crystal & space group & system & method & remark & result \\
\hline
MoWRh4 & P-1 & - & WC & doubtful: it includes the strain energy of another functional's geometry & formation energy per atom -0.26 eV atom⁻¹ \\
ordered In0.6Al0.4P0.8Sb0.2 & #8 & neutral vacant In site (site 3 of 3), 30-atom simulation cell & HSE06 & doubtful & theoretical maximum gap around the Fermi energy 0.636 eV; total magnetic moment per cell 1 μ_B \\
Ba-Rh-Ir-Sn compound BaRhIrSn2 & #119 & (100) slab, d_slab = 8.9 Å & HSE06 & doubtful & work function 3.79 eV \\
scandium titanium arsenide (Sc2TiAs3) & #139 & - & HSE06 & - & average DOS within approximately ±0.2 eV of the Fermi level 0.281 states/eV per atom \\
Ca-Pd-Au compound Ca2Pd3Au & #166 & neutral vacant Ca site, 24-atom simulation cell & LDA & - & average DOS within approximately ±0.4 eV of the Fermi level 0.435 states/eV per atom \\
strontium silver copper germanide (SrAgCuGe2) & #119 & - & HSE06 & - & average DOS within approximately ±0.4 eV of the Fermi level 0.280 states/eV per atom; Voigt–Reuss–Hill shear modulus 38.99 GPa; polycrystalline Young's modulus (Hill) 98.52 GPa; c11 127.0 GPa; c12 22.90 GPa; c13 51.11 GPa \\
gallium rhodium selenide (Ga8RhSe7) & #164 & long dopant–dopant distance & r2SCAN+D3(BJ) & doubtful & E_int of the pair (< 0 for attraction) -1.169 eV \\
Pt-Cu-Zn compound Pt9CuZn2 & #123 & Mg substituting for Zn, 1 out of 8 & HISS & - & average DOS within approximately ±0.4 eV of the Fermi level 0.575 states/eV per atom \\
Ag-In compound Ag4In & #87 & - & SCAN+rVV10 & - & average DOS within approximately ±0.4 eV of the Fermi level 0.276 states/eV per atom \\
Pt-Cu-Ga compound Pt5Cu2Ga & #55 & - & BEEF-vdW & - & average DOS within approximately ±0.4 eV of the Fermi level 0.614 states/eV per atom \\
AgHg2I5 & P1 & neutral I vacancy (site 4 of 5), 32-atom cell, from the pure elements & PBEsol & doubtful & defect formation energy 1.64 eV \\
In2CuAsTe2 & #119 & (100) slab, d_slab = 4.4 Å & HSE12 & - & theoretical minimum vertical band gap 1.472 eV \\